At the r2SCAN+D3(BJ) level, HfSnPtSe<sub>6</sub> (space group R3, No. 146) shows a m<sub>h</sub>* (harmonic average over directions) of 0.562 mₑ. According to mBJ, AlGaSbAs (space group Cmmm, No. 65) has a m<sub>h</sub>* (harmonic average over directions) of 0.249 mₑ. According to TASK, an ultrathin sheet of CdAt<sub>2</sub> (space group R-3m, No. 166) (2 layers) has a m<sub>h</sub>* (harmonic average over directions) of 0.703 mₑ. At the r2SCAN+D4 level, an ultrathin sheet of antimony(III) sulfide shows a m<sub>h</sub>* (harmonic average over directions) of 1.824 mₑ. According to MS-PBEl, Al4P2BiAs (space group I-4) has a m<sub>h</sub>* (harmonic average over directions) of 0.281 mₑ and an alloy formation enthalpy from the I-42d parent compounds Al<sub>2</sub>PBi and Al<sub>2</sub>PAs of 24.58 meV/atom. At the PBEsol level, SrCa<sub>3</sub>Au<sub>2</sub>P<sub>2</sub> (space group Cm, No. 8) (remark: doubtful: it relaxed to a cell whose proportions differ from the given one's by over 8%) shows a m<sub>h</sub>* (harmonic average over directions) of 1.242 mₑ, a max. Γ phonon freq. (computed cell) of 279.9 cm^-1 and an alloy formation enthalpy from the R3m parent compounds Sr<sub>2</sub>AuP and Ca<sub>2</sub>AuP of 5.376 meV/atom. According to vdW-DF-cx, KIBr<sub>2</sub> (space group R-3m, No. 166) has a m<sub>h</sub>* (harmonic average over directions) of 2.060 mₑ. At the r2SCAN+D3(BJ) level, As<sub>3</sub>SeS<sub>2</sub>Cl<sub>3</sub> (space group R3, No. 146) shows a m<sub>h</sub>* (harmonic average over directions) of 0.928 mₑ, a max. Γ phonon freq. (computed cell) of 334.6 cm^-1 and an alloy formation enthalpy from the P3m1 parent compounds AsSeCl and AsSCl of 0.440 meV/atom. According to rVV10, SnTeS<sub>4</sub> (space group Pmn2<sub>1</sub>, No. 31) has a m<sub>h</sub>* (harmonic average over directions) of 0.747 mₑ. According to LDA, an ultrathin sheet of BiSbSe<sub>3</sub> (space group Pmn2<sub>1</sub>, No. 31) (3 layers) has a m<sub>h</sub>* (harmonic average over directions) of 0.545 mₑ. According to PBEsol, NaMg<sub>2</sub>AlS<sub>4</sub> (space group I-42m, No. 121) (remark: doubtful) has a m<sub>h</sub>* (harmonic average over directions) of 1.735 mₑ. At the AK13 level, SnSi<sub>3</sub>S<sub>6</sub> (space group R3, No. 146) shows a m<sub>h</sub>* (harmonic average over directions) of 0.940 mₑ. According to r2SCAN+D3(BJ), an ultrathin sheet of ZrSSe (space group P2/m, No. 10) (3 layers) has a m<sub>h</sub>* (harmonic average over directions) of 0.218 mₑ. According to r2SCAN, CaMgAgGaSe<sub>4</sub> (space group I-4, No. 82) has a m<sub>h</sub>* (harmonic average over directions) of 1.996 mₑ, a G<sub>H</sub> of 10.58 GPa, an E<sub>VRH</sub> of 29.51 GPa, an alloy formation enthalpy from the I-42m parent compounds Mg<sub>2</sub>AgGaSe<sub>4</sub> and Ca<sub>2</sub>AgGaSe<sub>4</sub> of -1.471 meV/atom, a Poisson's ratio (Voigt–Reuss–Hill average) of 0.395 and a polycrystalline longitudinal elastic wave velocity v<sub>l</sub> of 3.815 km s⁻¹. At the PBEsol level, Ba6SbAsCl2Br4 (space group I4/mmm) shows a m<sub>h</sub>* (harmonic average over directions) of 0.287 mₑ and an alloy formation enthalpy from the P4/mmm parent compounds Ba<sub>3</sub>AsClBr<sub>2</sub> and Ba<sub>3</sub>SbClBr<sub>2</sub> of -2.719 meV/atom. At the optPBE-vdW level, CaMg<sub>2</sub>PBi (space group P3m1, No. 156) shows a m<sub>h</sub>* (harmonic average over directions) of 0.219 mₑ. According to optPBE-vdW, CaSn<sub>2</sub>S<sub>3</sub> (space group I4/mmm, No. 139) has a m<sub>h</sub>* (harmonic average over directions) of 0.097 mₑ. At the LDA level, RbKGe<sub>2</sub>H<sub>6</sub> (space group Pm, No. 6) shows a m<sub>h</sub>* (harmonic average over directions) of 1.730 mₑ. According to r2SCAN, KTiO<sub>6</sub>I (space group P312, No. 149) (remark: doubtful) has a m<sub>h</sub>* (harmonic average over directions) of 4.952 mₑ. At the PBEsol level, KHBr<sub>2</sub> (space group I4/mcm, No. 140) shows a m<sub>h</sub>* (harmonic average over directions) of 0.972 mₑ, a G<sub>H</sub> of 7.15 GPa, an E<sub>VRH</sub> of 18.13 GPa, a single-crystal elastic constant C11 of 26.16 GPa and a single-crystal elastic constant C12 of 13.62 GPa. According to r2SCAN+rVV10, YScCSe (space group R3m) has a m<sub>h</sub>* (harmonic average over directions) of 0.459 mₑ. At the r2SCAN+D3(BJ) level, Cd4I5Br3 (space group Pm) shows a m<sub>h</sub>* (harmonic average over directions) of 0.879 mₑ and an alloy formation enthalpy from the R-3m parent compounds CdBr<sub>2</sub> and CdI<sub>2</sub> of 7.574 meV/atom. At the rVV10 level, an ultrathin sheet of MgCd<sub>2</sub>Cl<sub>6</sub> (space group C2/m, No. 12) (1 layer) (remark: doubtful) shows a m<sub>h</sub>* (harmonic average over directions) of 1.135 mₑ. At the PBEsol level, CdSiPAs (space group Cc, No. 9) shows a m<sub>h</sub>* (harmonic average over directions) of 0.184 mₑ, a G<sub>H</sub> of 36.18 GPa, an E<sub>VRH</sub> of 93.44 GPa, a Poisson's ratio (Voigt–Reuss–Hill average) of 0.291 and a polycrystalline longitudinal elastic wave velocity v<sub>l</sub> of 5.167 km s⁻¹. At the GLLB-SC level, HfZrS<sub>2</sub>Se<sub>2</sub> (space group Pm, No. 6) shows a m<sub>h</sub>* (harmonic average over directions) of 0.375 mₑ. According to PBEsol, Nb<sub>2</sub>FePtSn<sub>2</sub> (space group I-42d, No. 122) has a m<sub>h</sub>* (harmonic average over directions) of 1.114 mₑ, a G<sub>H</sub> of 70.41 GPa, an E<sub>VRH</sub> of 186.1 GPa, a single-crystal elastic constant C11 of 276.0 GPa, a single-crystal elastic constant C12 of 128.1 GPa and a single-crystal elastic constant C13 of 118.9 GPa. According to LDA, W4MoS6Te4 (space group Cm) has a m<sub>h</sub>* (harmonic average over directions) of 1.019 mₑ. According to LDA, Pb<sub>4</sub>Sn<sub>4</sub>S<sub>4</sub>Te<sub>3</sub>Se (space group Cm, No. 8) (remark: doubtful) has a m<sub>h</sub>* (harmonic average over directions) of 0.135 mₑ. According to PBEsol, Ag<sub>2</sub>HgSI<sub>2</sub> (space group Cmc2<sub>1</sub>, No. 36) (remark: doubtful: two programs disagree under PBEsol) has a m<sub>h</sub>* (harmonic average over directions) of 1.330 mₑ. According to r2SCAN, ScAsO4 (space group Cmcm) (remark: doubtful) has a m<sub>h</sub>* (harmonic average over directions) of 2.717 mₑ. At the PBEsol level, Sb<sub>4</sub>In<sub>2</sub>SeS<sub>7</sub>Cl<sub>2</sub> (space group P1, No. 1) (remark: doubtful) shows a m<sub>h</sub>* (harmonic average over directions) of 1.004 mₑ. According to PBEsol, AgCdAlTe<sub>3</sub> (space group Cm, No. 8) (remark: doubtful) has a m<sub>h</sub>* (harmonic average over directions) of 0.169 mₑ.